Formula	Space group	System	Functional	Work function [eV]
Fe2TbSi2	I4/mmm	(001) face, half a layer of Tb termination above Si	DFT-r2SCAN	2.48
AgPdSc2	P4/mmm	(100) face, PdAg termination above 2 Sc	DFT-r2SCAN	4.15
VTi3La2O10	I-4m2	(101) face, O termination above TiO, O, TiO and VO	DFT-r2SCAN	3.19
Mg6ScCa	P-6m2	(10-10) face, 2 Mg termination above CaMg	DFT-r2SCAN	3.63
EuAu2Si2	I4/mmm	(101) surface, ending in half a plane of Eu over Au	DFT-r2SCAN	3.14
Cu2Pt3Pd	P-3m1	(0001) face, Pd termination above Pt	DFT-r2SCAN	5.23
CeCuPb	P63/mmc	(10-10) surface, ending in half a plane of Ce over CuPb	DFT-r2SCAN	2.14
Pt3NaB	P6/mmm	(10-11) face, half a layer of Na termination above 3 Pt	DFT-r2SCAN	4.13
SnFeRh2	I4/mmm	(001) face, half a layer of FeSn termination above 2 Rh	DFT-r2SCAN	4.28
Au2AgCuMg2Sc2	P-4m2	(101) face, half a layer of CuAg termination above 2 Mg	DFT-r2SCAN	3.57
Al13Ba7	P-3m1	(0001) face, Ba termination above Al	DFT-r2SCAN	2.00
Pt5ZnP	P4/mmm	(001) surface, ending in half a plane of P over 2 Pt	DFT-r2SCAN	5.43